First-principles data

Formula & Symmetry & System & Functional & Remark & Result \\
\hline
PbSn2GeSe2Te2 & #6 & (001) biaxial strain, ε = +1.6% & rVV10 & - & energy relative to the unstrained cell 3.268 meV/atom; mean in-plane stress, positive in tension 1.004 GPa \\
Cs2O8IBr & I-4m2 & +1.5% biaxial strain in the (001) plane, other dimensions held & r2SCAN meta-GGA & - & energy relative to the unstrained cell 1.127 meV/atom; mean in-plane stress, positive in tension 0.545 GPa \\
Fe2CrCSn & P4/mmm & +1.5% uniaxial strain along [001] & HSE06 hybrid DFT & doubtful & energy relative to the unstrained cell 1.244 meV/atom; uniaxial stress, positive in tension 1.446 GPa \\
SnMoO4 & #198 & (001) biaxial strain, ε = +3% & PET-OMat-S (machine-learned potential) & - & energy relative to the unstrained cell 1.656 meV/atom; mean in-plane stress, positive in tension 0.422 GPa \\
BaAu2O4 & I41/a & +2.4% uniaxial strain along [001] & r2SCAN meta-GGA & - & energy relative to the unstrained cell 4.500 meV/atom; uniaxial stress, positive in tension 3.965 GPa \\
Ga3InAs4 & #25 & (010) biaxial strain, ε = +1% & r2SCAN+D4 & - & energy relative to the unstrained cell 2.193 meV/atom; mean in-plane stress, positive in tension 1.457 GPa \\
In4P2AsSb & #156 & (0001)-plane biaxial strain: -3%, cell clamped out of plane & PET-OMAD-S (machine-learned potential) & - & energy relative to the unstrained cell 21.21 meV/atom; mean in-plane stress, positive in tension -4.307 GPa \\
HgPbSe2 & P-4m2 & +3% biaxial strain in the (110) plane & DFT-LDA & - & energy relative to the unstrained cell 2.388 meV/atom; mean in-plane stress, positive in tension 0.370 GPa \\